DFT results

Crystal, Space group, Case, Theory, Remark, Result
the reaction CH3C(CH2)CH3* → CH3C(CH2)CH2* + H* on Al/Ru-terminated RuAl(110), -, -, harmonic transition-state theory on rev-vdW-DF2, this method missed its lab check on barriers, "200 °C forward rate constant, log10(k/s⁻¹) 10.1; 300 °C forward rate constant, log10(k/s⁻¹) 10.6; 400 °C forward rate constant, log10(k/s⁻¹) 11.0; log₁₀(k_−1/s⁻¹), reverse step, per site with θ = 1 for each reacting adsorbate, T = 300 °C 5.6; log10 of the reactive sticking probability at 300 °C 0.0"
polar orthorhombic (Pca21) Hf0.5Zr0.5O2 with Be on 3.12% of the cation sites and compensating vacancies on 1.56% of the O sites, -, "(111) film at +2% biaxial strain, one quasi-random Zr16Hf15BeO63 cell, uniform polarization reversal with the polar and spacer layers swapping roles", r2SCAN+rVV10, not checked against measurements, "relative energy of the reversed state (initial state = 0, dopants not redistributed) 0.0 meV per formula unit; Ps along c (ΔP/2) 41.8 μC/cm²; out-of-plane spontaneous polarisation 23.7 μC/cm²"
transition structure for formation of VHCl3 and SiHCl3 via gas-phase ligand exchange of VCl4 with SiH2Cl2, -, along the doublet reaction coordinate, ωB97X-D3(BJ), -, d(Si–Cl) of the forming bond 2.31 Å; Mayer bond index for the forming Si-Cl bond 0.64
clean GaAs(110) slab, -, "surface As atom (bonded to 3 Ga, and to Sn of the adsorbate; 0.4 Å below the adsorbate-free surface's top heavy atom) beside intact adsorbed Sn(NMe2)4, θ = 0.74 nm⁻²", r2SCAN+rVV10, "partly dissociated, with a bond stretched by over 18%", smallest bond length d(As–Ga) 2.43 Å; longest As-Ga bond distance 2.47 Å; As–Sn bond length to the adsorbate 2.65 Å
amorphous In-Zn oxide (In:Zn = 5:1), -, "O atom (bonded to 4 In; 3.04 Å from the defect) at an O vacancy (charge +2; the missing O was bonded to 3 In; nearest metals In at 2.2 Å, In at 2.4 Å, In at 2.7 Å, Zn at 2.9 Å and In at 3.4 Å)", LAK on r2SCAN geometries, such values missed their lab check; a learned potential made the glass, NQCC C_Q for ¹⁷O -1.73 MHz
bare Ir(111) surface, -, "band of the C-C stretch of CH bonded to two C and Ru (the lower in wavenumber of 2 such; one mode per cell) at the reacting site after the step RuCp2 → Ru(C5H5)* + C5H5*, in-plane cell area of 1.0 nm²", r2SCAN+rVV10, not checked against measurements; the product may have lower forms, IR intensity per cell with the field normal to the surface 5.1 km/mol
α-quartz SiO2, -, "pair made of a zirconium-on-silicon substitution and a zirconium-on-silicon substitution, net magnetization 0 μB (q = 0), 1 μB (q = -1), metastable geometry for q = 0", HSE06 hybrid DFT, "the same atoms are lower as another defect; the pair isn't bound at some charges; such barriers missed their lab check, and real ones can be far lower", classical electron capture barrier at charge 0 from the configuration coordinate diagram 0.16 eV
Cu, #225, "Pt solute atom at the (111) surface, Pt adatom at an hcp hollow site on the terrace, unreconstructed vicinal (557) surface, A-type steps, terrace width 12.4 Å, one Pt per 7.6 Å of step length", DFT (PBEsol), not checked against measurements; on a coarse k-mesh, site energy referenced to the most favourable on-terrace adatom site 0.09 eV